Computed values

crystal & case & theory & remark & result \\
\hline
amorphous In-Ga oxide (In:Ga = 1:2) & O atom (bonded to 1 In and 3 Ga; 2.82 Å from the defect) at interstitial H (charge -1; as a hydroxyl; nearest metals In at 2.5 Å, In at 2.5 Å, In at 2.5 Å, Ga at 2.9 Å and Ga at 3.1 Å) & LAK on r2SCAN geometries & such values missed their lab check; a learned potential made the glass; metals trap two of the electrons, and in HSE06 such forms are almost never as stable as charge +1; includes a lasting rearrangement of the glass & C_Q(¹⁷O) -2.49 MHz \\
amorphous Ga-Zn oxide (Ga:Zn = 1:1) & O atom (bonded to 2 Ga and 1 Zn at 1.84 to 1.98 Å), defect-free, quenched sample 3 & HSE06 on r2SCAN geometries & such values missed their lab check; a learned potential made the glass & C_Q(¹⁷O) 4.57 MHz \\
amorphous Ga-Zn oxide (Ga:Zn = 2:1) & O atom (of a hydroxyl; neighbours Ga at 1.86 Å (which has 3 O), Zn at 2.05 Å (4 O); H at 1.005 Å; 1.01 Å from the defect) at an O vacancy holding two H (charge +2; as one H on metal and a hydroxyl; the missing O was bonded to 2 Ga and 2 Zn; nearest metals Ga at 1.7 Å, Ga at 2.3 Å, Zn at 2.4 Å, Zn at 2.5 Å and Ga at 3.5 Å) & LAK on r2SCAN geometries & such values missed their lab check; a learned potential made the glass & C_Q(¹⁷O) 4.40 MHz; EFG tensor asymmetry 0.84 \\
amorphous In-Ga-Zn oxide (In:Ga:Zn = 1:1:4) & O atom (neighbours Zn at 1.96 Å (which has 4 O), Zn at 1.99 Å (3 O), In at 2.11 Å (5 O), In at 2.46 Å (6 O); 3.05 Å from the defect) at interstitial H (charge -1; as H on metal; nearest metals Zn at 1.6 Å, Zn at 1.7 Å, Ga at 3.0 Å, Ga at 3.1 Å and Zn at 3.6 Å) & r2SCAN & such values missed their lab check; a learned potential made the glass; usually not the lowest form at this charge & C_Q(¹⁷O) 1.82 MHz; EFG tensor asymmetry 0.64 \\
a-Ga2O3 & O atom (bonded to 3 Ga at 1.84 to 1.89 Å) (the highest in coupling of 4 such), defect-free, melt-quenched sample 5 & HSE06 on r2SCAN geometries & such values missed their lab check; a learned potential made the glass & C_Q(¹⁷O) 6.24 MHz \\
amorphous indium gallium zinc oxide with an atomic ratio of In:Ga:Zn = 5:1:6 & O atom (neighbours In at 2.03 Å (which has 5 O), In at 2.06 Å (5 O), In at 2.10 Å (5 O); 2.82 Å from the defect) at an O vacancy holding one H (charge +1; as H on metal; the missing O was bonded to 3 In; nearest metals In at 2.1 Å, In at 2.3 Å, In at 2.5 Å, Zn at 3.4 Å and In at 3.5 Å) & r2SCAN & such values missed their lab check; a learned potential made the glass & C_Q(¹⁷O) 5.91 MHz; EFG tensor asymmetry 0.34 \\
amorphous In-Ga oxide (In:Ga = 1:5) & O atom (bonded to 3 Ga; 3.40 Å from the defect) at an O vacancy (charge 0; the missing O was bonded to 3 Ga; nearest metals Ga at 1.4 Å, Ga at 1.7 Å, Ga at 2.1 Å, Ga at 3.1 Å and Ga at 3.6 Å) & HSE06 on r2SCAN geometries & such values missed their lab check; a learned potential made the glass & C_Q(¹⁷O) 5.70 MHz \\
amorphous indium gallium zinc oxide with an atomic ratio of In:Ga:Zn = 4:1:1 & O atom (bonded to 1 In, 1 Ga and 2 Zn; 3.88 Å from the defect) at interstitial H (charge -1; as H on metal; nearest metals In at 1.8 Å, Zn at 2.0 Å, In at 2.6 Å, Ga at 3.0 Å and Ga at 3.2 Å) & r2SCAN & such values missed their lab check; a learned potential made the glass; usually not the lowest form at this charge & C_Q(¹⁷O) 2.50 MHz; EFG tensor asymmetry 0.79 \\
amorphous indium gallium oxide with an atomic In:Ga ratio of 2:1 & O atom (bonded to 2 In and 2 Ga; to 1 In and 2 Ga without the defect; 3.17 Å from the defect) at an O vacancy holding two H (charge +2; as one H on metal and a hydroxyl; the missing O was bonded to 2 In and 2 Ga; nearest metals Ga at 1.8 Å, Ga at 1.9 Å, In at 2.7 Å, In at 3.2 Å and Ga at 3.5 Å) & LAK on r2SCAN geometries & such values missed their lab check; a learned potential made the glass; includes a lasting rearrangement of the glass & C_Q(¹⁷O) 3.56 MHz \\
amorphous gallium zinc oxide with an atomic Ga:Zn ratio of 1:2 & O atom (bonded to 1 Ga and 3 Zn; 3.63 Å from the defect) at an O vacancy (charge +2; the missing O was bonded to 1 Ga and 3 Zn; nearest metals Ga at 2.1 Å, Zn at 2.4 Å, Zn at 2.4 Å, Zn at 2.6 Å and Zn at 3.3 Å) & LAK on r2SCAN geometries & such values missed their lab check; a learned potential made the glass; includes a lasting rearrangement of the glass & C_Q(¹⁷O) -2.70 MHz \\
amorphous indium gallium zinc oxide with an atomic ratio of In:Ga:Zn = 1:4:1 & O atom (bonded to 2 Ga and 1 Zn; 3.47 Å from the defect) at interstitial H (charge +1; as a hydroxyl; nearest metals Zn at 2.4 Å, In at 2.7 Å, In at 2.8 Å, Zn at 2.9 Å and Ga at 3.2 Å) & HSE06 on r2SCAN geometries & such values missed their lab check; a learned potential made the glass & C_Q(¹⁷O) 5.16 MHz \\
amorphous indium gallium zinc oxide with an atomic ratio of In:Ga:Zn = 1:3:2 & O atom (bonded to 2 Ga and 1 Zn; 2.98 Å from the defect) at an O vacancy with one H 3.6 Å away (charge -1; as H on metal; the missing O was bonded to 1 Ga and 3 Zn; the metals nearest to the vacant site are Zn at 1.2 Å, Ga at 1.6 Å, Zn at 2.4 Å, Ga at 3.0 Å and Ga at 3.5 Å) & LAK on r2SCAN geometries & such values missed their lab check; a learned potential made the glass; metals trap two of the electrons, and in HSE06 such forms are almost never as stable as charge +1 & C_Q(¹⁷O) 3.70 MHz \\
amorphous In-Zn oxide (In:Zn = 1:5) & O atom (bonded to 2 In and 1 Zn; 3.42 Å from the defect) at an O vacancy holding one H (charge -1; as H on metal; the missing O was bonded to 1 In and 3 Zn; nearest metals Zn at 1.9 Å, Zn at 2.0 Å, Zn at 2.1 Å, In at 2.6 Å and Zn at 3.1 Å) & LAK on r2SCAN geometries & such values missed their lab check; a learned potential made the glass; metals trap two of the electrons, and in HSE06 such forms are almost never as stable as charge +1 & C_Q(¹⁷O) 5.00 MHz \\
amorphous indium gallium zinc oxide with an atomic ratio of In:Ga:Zn = 10:1:1 & O atom (neighbours Ga at 1.85 Å (which has 4 O), Zn at 1.96 Å (4 O), In at 2.17 Å (6 O), In at 2.43 Å (4 O); 3.01 Å from the defect) at an O vacancy with one H 2.5 Å away (charge -1; as H on metal; the missing O was bonded to 3 In and 1 Ga; the metals nearest to the vacant site are Ga at 1.6 Å, In at 2.1 Å, In at 2.2 Å, In at 2.4 Å and In at 3.6 Å) & LAK on r2SCAN geometries & such values missed their lab check; a learned potential made the glass; the structure isn't a minimum in HSE06; metals trap two of the electrons, and in HSE06 such forms are almost never as stable as charge +1 & C_Q(¹⁷O) 1.90 MHz; EFG tensor asymmetry 0.32 \\
amorphous gallium zinc oxide with an atomic Ga:Zn ratio of 1:5 & O atom (bonded to 1 Ga and 2 Zn at 1.81 to 1.92 Å), defect-free, melt-quenched sample 4 & r2SCAN & such values missed their lab check; a learned potential made the glass & C_Q(¹⁷O) -4.41 MHz; EFG tensor asymmetry 0.76 \\
amorphous indium zinc oxide with an atomic In:Zn ratio of 5:1 & O atom (bonded to 3 In and 1 Zn; 3.04 Å from the defect) at an O vacancy holding one H (charge +1; as H on metal; the missing O was bonded to 3 In; nearest metals In at 2.0 Å, In at 2.0 Å, In at 2.2 Å, Zn at 3.3 Å and In at 3.6 Å) & LAK on r2SCAN geometries & such values missed their lab check; a learned potential made the glass & C_Q(¹⁷O) -3.24 MHz \\
amorphous In-Ga-Zn oxide (In:Ga:Zn = 3:1:1) & O atom (bonded to 2 In and 1 Ga; 3.96 Å from the defect) at an O vacancy holding one H (charge -1; as H on metal; the missing O was bonded to 3 In and 1 Zn; nearest metals In at 2.0 Å, Zn at 2.2 Å, In at 2.3 Å, In at 2.3 Å and Ga at 3.0 Å) & LAK on r2SCAN geometries & such values missed their lab check; a learned potential made the glass; it may ionize in a larger cell; metals trap two of the electrons, and in HSE06 such forms are almost never as stable as charge +1; includes a lasting rearrangement of the glass & C_Q(¹⁷O) 4.17 MHz \\
amorphous indium gallium zinc oxide with an atomic ratio of In:Ga:Zn = 1:2:1 & O atom (bonded to 1 In, 1 Ga and 1 Zn; 2.55 Å from the defect) at interstitial H (charge -1; as a hydroxyl; nearest metals In at 2.5 Å, Zn at 2.6 Å, In at 2.7 Å, In at 2.7 Å and Zn at 2.8 Å) & LAK on r2SCAN geometries & such values missed their lab check; a learned potential made the glass; it may ionize in a larger cell; metals trap two of the electrons, and in HSE06 such forms are almost never as stable as charge +1; includes a lasting rearrangement of the glass; the sign means little, as η is near 1 & C_Q(¹⁷O) 3.59 MHz \\
amorphous indium gallium oxide with an atomic In:Ga ratio of 1:1 & O atom (bonded to 2 In and 1 Ga; 3.59 Å from the defect) at an O vacancy (charge +2; the missing O was bonded to 4 In; nearest metals In at 2.1 Å, In at 2.2 Å, In at 2.2 Å, In at 2.2 Å and Ga at 3.4 Å) & LAK on r2SCAN geometries & such values missed their lab check; a learned potential made the glass & C_Q(¹⁷O) 5.09 MHz \\
amorphous indium zinc oxide with an atomic In:Zn ratio of 1:2 & O atom (bonded to 4 In; 3.67 Å from the defect) at interstitial H (charge -1; as H on metal; nearest metals Zn at 1.8 Å, In at 2.0 Å, In at 2.1 Å, Zn at 2.9 Å and Zn at 2.9 Å) & r2SCAN & such values missed their lab check; a learned potential made the glass; usually not the lowest form at this charge; includes a lasting rearrangement of the glass; the sign means little, as η is near 1 & C_Q(¹⁷O) 1.21 MHz; EFG tensor asymmetry 0.90 \\
amorphous indium gallium zinc oxide with an atomic ratio of In:Ga:Zn = 2:1:1 & O atom (bonded to 1 In, 1 Ga and 2 Zn; 3.17 Å from the defect) at an O vacancy holding one H (charge +1; as H on metal; the missing O was bonded to 1 In and 2 Ga; nearest metals Ga at 1.7 Å, Ga at 2.2 Å, In at 2.3 Å, In at 3.0 Å and Zn at 3.4 Å) & LAK on r2SCAN geometries & such values missed their lab check; a learned potential made the glass & C_Q(¹⁷O) 3.27 MHz \\
amorphous indium gallium zinc oxide with an atomic ratio of In:Ga:Zn = 2:1:3 & O atom (bonded to 1 In, 1 Ga and 2 Zn at 1.90 to 2.18 Å), defect-free, melt-quenched sample 5 & HSE06 on r2SCAN geometries & such values missed their lab check; a learned potential made the glass; the sign means little, as η is near 1 & C_Q(¹⁷O) 1.78 MHz \\
amorphous In-Ga-Zn oxide (In:Ga:Zn = 1:3:6) & O atom (bonded to 1 In, 1 Ga and 1 Zn; to 1 In, 1 Ga and 2 Zn without the defect; 2.50 Å from the defect) at an O vacancy (charge +2; the missing O was bonded to 1 Ga and 2 Zn; nearest metals Zn at 2.3 Å, Zn at 2.4 Å, Ga at 2.5 Å, Zn at 2.9 Å and Ga at 3.0 Å) & r2SCAN & such values missed their lab check; a learned potential made the glass & C_Q(¹⁷O) 4.38 MHz; EFG tensor asymmetry 0.39 \\
InGaZnO4 in a low-density amorphous state at 5.53 g/cm³ & O atom (bonded to 2 Ga and 1 Zn; 3.20 Å from the defect) at an O vacancy with one H 2.5 Å away (charge -1; as H on metal; the missing O was bonded to 4 In; the metals nearest to the vacant site are In at 1.9 Å, In at 2.0 Å, In at 2.5 Å, In at 2.7 Å and Ga at 3.6 Å) & r2SCAN & such values missed their lab check; a learned potential made the glass; metals trap two of the electrons, and in HSE06 such forms are almost never as stable as charge +1; includes a lasting rearrangement of the glass & C_Q(¹⁷O) 4.79 MHz; EFG tensor asymmetry 0.55 \\